Computed values

r²SCAN+rVV10 run on hydroxylated (101) face of α-cristobalite SiO₂ with 4.9 OH nm⁻² present as single silanols, gain peak (mostly the O-H stretch of hydrogen-bonded OH bonded to Si) in the infrared difference spectrum (after less before, reacting groups only, field normal to the surface, 20 cm-1 line width) of the step O-SiMe3* + HfCl4 → O-HfCl3* + SiMe3Cl (earlier: SiMe3(NMe2) binds at O-H and loses NMe2 as HNMe2), 1.6 nm² cell (remark: not checked against measurements; the product may have lower forms) finished: IR intensity increase ΔI per cell, as one line of the same peak height = 110 km/mol